Simulation summary

ScZnCrO4 (scandium zinc chromium oxide) (space group Imma, no. 74), neutral Zn on the Cr site (Zn_Cr), 28-atom supercell, referenced to the pure elements by DFT (PBEsol) => E_f 1.80 eV
tantalum monocarbide (space group I4/mmm, no. 139), neutral vacancy on the C sublattice (V_C), (001) biaxial strain ε = -1.6%, 32-atom cell, C-rich limit by DFT (PBEsol) => E_f 0.53 eV
InGa6Sb7 (space group R3m), neutral In-on-Sb antisite (site 3 of 7), 42-atom cell, from the pure elements by hybrid DFT (HSE06) (remark: doubtful: it includes the strain energy of another functional's geometry) => E_f 1.87 eV
intermetallic Fe6IrGa (space group R-3m, no. 166), neutral vacancy on the Fe sublattice (V_Fe) (next to 4 Fe, 3 Ga and 1 Ir), 32-atom supercell, referenced to the pure elements by DFT (PBEsol) => E_f 1.30 eV